Computed values

Task: estimate the PET-OMat-S (machine-learned potential) result for SnNiCuAu (Ama2).
Answer: E_f -0.06 eV atom⁻¹

Task: estimate the DFT-r2SCAN result for Al2BaGeO6 (R-3).
Answer: direction-averaged hole mass mh (harmonic mean) 1.906 mₑ

Q: What does evGW0@r2SCAN give for C3H6MoN2O6 (P21/m) (pressurized to 3 GPa)?
A: The calculated direct gap Eg,dir is 5.877 eV.

Task: estimate the rev-vdW-DF2 result for Ta4Se3S5 (Cm) (Cm order with 50% unlike pairs) (remark: doubtful: it includes the strain energy of another functional's geometry).
Answer: E_f -1.10 eV atom⁻¹

Q: What does PET-OMAD-S (machine-learned potential) give for Sn4Au3 (C2/m)?
A: The cell volume per atom is 23.4 Å³ per atom.

Q: What does DFT-HSE06 give for ReO3 (P6/mmm)?
A: The DOS within ~0.2 eV of EF is 0.157 states/eV per atom and the average Fermi velocity is 9.068 10⁵ m/s.

Q: What does DFT-HSE06 give for Rb2InGaAs2O (Cm)?
A: The cell volume per atom is 26.4 Å³ per atom.

Task: estimate the SCAN result for MoLi2F6 (P312).
Answer: calculated bandgap energy 0.00 eV